Computed values

Compound & Space group & Functional & Electric field gradient V$_{zz}$ at B [×10²¹ V/m²] & EFG asymmetry parameter η at the B site & Magnitude of C$_{Q}$(B) [MHz] & Highest B NQR frequency [MHz] \\
\hline
neodymium cobalt boride Nd$_{3}$Co$_{11}$B$_{4}$ & P6/mmm, No. 191 & r2SCAN & -0.14 & 0.00 & 0.142 & 0.071 \\